the aqueous species Ti(H$_{3}$SiO$_{4}$)(OH)(H$_{2}$O)$_{4}$²⁺ (octahedral, singlet, ligand bound by 1 O, protonated at O ×3; ligand, in any protonation state: silicate) was studied in ωB97M-V/SMD//B3LYP-D4 with 12 explicit outer waters, where its net IAO charge on the outer-sphere waters equals 0.86 e. Within ωB97M-V/SMD//B3LYP-D4 with 12 explicit outer waters, [Ti(C$_{3}$H$_{3}$O$_{4}$)$_{2}$(OH)$_{2}$(H$_{2}$O)] in water (octahedral, singlet, ligand bound by 3 carboxyl O, protonated at carboxyl O ×2; ligand, in any protonation state: malonate) is found to have a net IAO charge on the outer-sphere waters of 0.17 e. Within ωB97M-V/SMD//B3LYP-D4 with 12 explicit outer waters, [Co(C$_{6}$H$_{6}$O$_{7}$)(H$_{2}$O)$_{3}$] in water (octahedral, quartet, ligand bound by 1 alcohol OH and 2 carboxyl O, protonated at carboxyl O and coordinated alcohol O; ligand, in any protonation state: citrate) is found to have a net IAO charge on the outer-sphere waters of 0.17 e. aqueous [Hg(CH3N5)(OH)(H2O)2]⁺ (seesaw, singlet, ligand bound by 1 ring N, protonated at ring N; ligand, in any protonation state: 5-aminotetrazolate) was studied in ωB97M-V/SMD//B3LYP-D4 with 12 explicit outer waters, where its net IAO charge on the outer-sphere waters equals 0.20 e.